Computed values

Compound & Space group & Case & Functional & Remark & Result \\
\hline
CuSiAsS & R3m & - & r2SCAN meta-GGA & - & D$_{calc}$ 4.338 g cm⁻³; ⟨d$_{NN}$⟩ 2.217 Å; lattice parameter a 3.773 Å; lattice parameter c 18.50 Å; average distance d$_{avg}$ from Si to the 4 nearest atoms 2.330 Å \\
hafnium zirconium nitride (HfZrN) & P2/m & - & DFT (PBEsol) & - & E$_{form}$ -1.37 eV/atom \\
InGa$_{3}$PNAs$_{2}$ & Pm & 2:2 superlattice & PET-OMat-S (machine-learned potential) & - & E$_{form}$ -0.16 eV/atom \\
In$_{2}$BPBi$_{2}$ & I$\bar{4}$m2 & - & PET-OMAD-S (machine-learned potential) & - & Voigt–Reuss–Hill shear modulus 19.03 GPa; Young's modulus E in the Hill approximation 51.05 GPa; stiffness matrix element C11 73.76 GPa; stiffness matrix element C12 37.71 GPa; stiffness matrix element C13 45.83 GPa; stiffness matrix element C33 79.57 GPa \\
LaCmBr$_{6}$ & P$\bar{6}$ & - & DFT (PBEsol) & - & largest local magnetic moment (spin contribution) 6.729 μB \\
Bi2TaVO8 & I-4m2 & 1 + 1 superlattice & r2SCAN meta-GGA & - & computed bandgap 3.05 eV \\
intermetallic Ba$_{2}$Ag$_{2}$In & Immm & - & DFT (PBEsol) & - & electronic DOS in a window of about ±0.4 eV centered on the Fermi energy 0.615 states/eV per atom \\
vanadium chromium nitride (VCrN) & P31m & 1:1 superlattice & DFT (PBEsol) & - & average volume per atom 9.7 A^3/atom \\
scandium(III) selenide & - & ultrathin sheet, bilayer, 180° twist, Se above subsurface Se & DFT-LDA & - & IP 6.44 eV \\
intermetallic V$_{10}$PtRh & Pmmm & 1:1 superlattice & DFT-LDA & doubtful: it includes the strain energy of another functional's geometry & E$_{form}$ -0.25 eV/atom \\
intermetallic Hf$_{3}$Zr$_{3}$PtPd & R$\bar{3}$ & 2:2 superlattice & HSE06 hybrid DFT & - & E$_{form}$ -0.45 eV/atom \\
CsRbBr2Cl4 & R-3m & 2 + 2 superlattice & HSE06 hybrid DFT & - & average volume per atom 33.8 A^3/atom \\
intermetallic TiRhNi$_{4}$ & F$\bar{4}$3m & - & DFT (PBEsol) & - & average volume per atom 11.6 A^3/atom \\
molybdenum monoarsenide & P$\bar{6}$m2 & - & SCAN & - & electronic DOS in a window of about ±0.4 eV centered on the Fermi energy 0.413 states/eV per atom \\
intermetallic Mn$_{2}$Ir$_{5}$Rh$_{5}$ & Pmmm & 1:1 superlattice & DFT (PBEsol) & - & average distance d$_{avg}$ from Ir to the 12 nearest atoms 2.673 Å \\
intermetallic BaNiSn & C2/m & - & PBEsol+DMFT & - & largest screened d-shell local moment in the paramagnetic phase 0.063 μB; instantaneous d-shell moment (maximum over sites) 0.945 μB; effective mass enhancement 1.203 \\
gadolinium indate & P$\bar{3}$m1 & 2:2 superlattice & SevenNet-l3i5 (machine-learned potential) & - & E$_{form}$ -2.40 eV/atom \\
intermetallic MnSnNi$_{6}$ & P4/mmm & 1:1 superlattice & DFT-LDA & - & E$_{form}$ -0.12 eV/atom \\
ordered Sc$_{0.5}$In$_{0.5}$N & Cmmm & 1:1 superlattice & HSE06 hybrid DFT & - & median ħω of optical transitions 7.183 eV \\
intermetallic CoPt$_{2}$NiAl$_{4}$ & Pmmm & - & DFT (PBEsol) & - & electronic DOS in a window of about ±0.4 eV centered on the Fermi energy 0.458 states/eV per atom; spin polarization ratio near the Fermi energy -8.44 %; largest local magnetic moment (spin contribution) 0.647 μB; Voigt–Reuss–Hill shear modulus 47.79 GPa; Young's modulus E in the Hill approximation 132.2 GPa; polycrystalline Poisson's ratio ν (Hill average) 0.383 \\
Y2Ni2Cu2ZnCd & Pm & 1 + 1 superlattice & WC & - & electronic DOS in a window of about ±0.4 eV centered on the Fermi energy 0.595 states/eV per atom \\
CoNiGa2 & P4/mmm & 4 + 4 superlattice & DFT-LDA & - & electronic DOS in a window of about ±0.4 eV centered on the Fermi energy 0.548 states/eV per atom \\
Er$_{2}$B$_{3}$C$_{2}$ & Cmmm & - & r2SCAN meta-GGA & - & electronic DOS in a window of about ±0.4 eV centered on the Fermi energy 0.345 states/eV per atom; spin polarization ratio near the Fermi energy -22.80 %; largest local magnetic moment (spin contribution) 2.952 μB \\
copper aluminum ditelluride & I$\bar{4}$2d & - & r2SCAN meta-GGA & - & E$_{form}$ -0.43 eV/atom \\